Calculated properties

formula	system	method	remark	result
amorphous Al2O3 with 7.2 OH per nm²	reaction MoCl5 → MoCl4* + Cl* at a full inhibitor layer of isopropanol (bound by iPrOH + OH* → C3H7O* + H2O; 3.6 per nm²), less one molecule per cell,, 1.11 nm² cell	r2SCAN+rVV10	not checked against measurements; a product has no bond to the surface, and might desorb; a surface atom is drawn up, over an unknown barrier; one patch of a glass that a learned potential made; other bonds change too; the slab has a lower form	energy change of reaction from isolated reactants to adsorbed products -1.88 eV
surface reaction CH₃N_ads → CH₂N_ads + H_ads on single-crystal Mo(111)	-	RPBE//rev-vdW-DF2	not checked against measurements	reaction energy for separately adsorbed reactants and products -0.22 eV